Simulation summary

With r²SCAN, we obtain for a regular Si-Si bond with added 2 F near the interface of SiO2 on Si(001) (in the amorphous SiO2, 0.2 Å away from interface 2) (remark: one site in one model; not checked against measurements) a binding energy (positive if bound) relative to 2 separate atoms of interstitial F 7.0 Å into the Si (Fermi level at the VBM of Si) of 3.12 eV, a binding energy (positive if bound) relative to 2 separate atoms of interstitial F 7.0 Å into the Si (Fermi level at mid-gap of Si) of 3.88 eV and a binding energy (positive if bound) relative to 2 separate atoms of interstitial F 7.0 Å into the Si (Fermi level at the CBM of Si) of 3.98 eV.